First-principles data

* LaZrBi (P4/nmm, no. 129), (001) slab: PBE work function Φ 2.2 eV
* SrRh<sub>2</sub>B<sub>2</sub> (Fddd, no. 70), (101) slab: r2SCAN work function Φ 3.7 eV
* Sr<sub>2</sub>Ta<sub>3</sub>N<sub>6</sub> (C2/m, no. 12), (001) slab: PBE work function Φ 2.7 eV
* B2 IrAl (Pm-3m, no. 221), (110) slab: r2SCAN work function Φ 5.1 eV
* YbAu<sub>2</sub> (Imma, no. 74), (011) slab: r²SCAN+rVV10 work function Φ 3.6 eV
* K<sub>3</sub>W<sub>2</sub>Mo<sub>4</sub>As<sub>6</sub> (I4/mmm, no. 139), (001) slab: r2SCAN work function Φ 1.5 eV
* La<sub>3</sub>SnS (Pm-3m, no. 221), (110) slab: r²SCAN+rVV10 work function Φ 2.1 eV
* BaAuGe (P63/mmc), (0001) surface: PBE work function Φ 1.6 eV
* La<sub>2</sub>Si (I4/mcm, no. 140), (101) slab: PBE work function Φ 2.5 eV
* Pt<sub>5</sub>GaP (P4/mmm, no. 123), (112) slab: r2SCAN work function Φ 5.3 eV
* ScMoRu<sub>2</sub> (Fm-3m, no. 225), (111) slab: r²SCAN+rVV10 work function Φ 3.4 eV
* LuYPt<sub>2</sub> (Fm-3m, no. 225), (110) slab: r2SCAN work function Φ 3.3 eV
* BaNiP (Pnma), (001) surface, no spin: r2SCAN work function Φ 1.8 eV
* NiAl<sub>12</sub> (I4/mmm, no. 139), (105) slab, no spin: r2SCAN work function Φ 4.1 eV
* Pr<sub>2</sub>MgNi<sub>2</sub> (P4/mbm, no. 127), (100) slab, no spin: r2SCAN work function Φ 3.2 eV
* InNbS<sub>2</sub> (P-6m2, no. 187), (0001) slab: r2SCAN work function Φ 3.8 eV
* Ni<sub>3</sub>Ga<sub>7</sub> (Im-3m, no. 229), (110) slab, no spin: r²SCAN+rVV10 work function Φ 4.5 eV
* BaBe<sub>2</sub>Ge<sub>2</sub> (I4/mmm, no. 139), (103) slab: PBE work function Φ 3.3 eV
* AcThB2C2 (P-1), (021) surface: r2SCAN work function Φ 2.4 eV
* OsPtSi (Pnma, no. 62), (301) slab: r2SCAN work function Φ 4.8 eV
* BaLa3PbBi (P4/nmm), (001) surface: PBE work function Φ 1.8 eV
* β-tin (I4<sub>1</sub>/amd, no. 141), (112) slab: r2SCAN work function Φ 4.2 eV; vs expt.: Sn (I41/amd): work function 4.39 eV (mean of literature values)
* BaPt (Pm-3m, no. 221), (110) slab: r²SCAN+rVV10 work function Φ 2.9 eV
* LaTcSi (P4/nmm, no. 129), (001) slab: r2SCAN work function Φ 2.0 eV
* AcGaSi (Pmma), (110) surface: r2SCAN work function Φ 3.3 eV
* Ru<sub>2</sub>Si (Pnma, no. 62), (012) slab: r2SCAN work function Φ 4.8 eV
* AcNiGe2 (Cmcm), (131) surface, no spin: r2SCAN work function Φ 3.4 eV
* BaLa<sub>2</sub>Au<sub>3</sub>Si<sub>3</sub> (P-6m2, no. 187), (0001) slab: PBE work function Φ 1.5 eV
* L12 Pt<sub>3</sub>In, (110) slab: PBE work function Φ 4.7 eV
* La2P (Fm-3m), (111) surface: r²SCAN+rVV10 work function Φ 2.4 eV
* fluorite-type AuIn<sub>2</sub>, (111) slab: r²SCAN+rVV10 work function Φ 4.2 eV
* LaCoSi<sub>2</sub> (Cmcm, no. 63), (110) slab: r2SCAN work function Φ 2.7 eV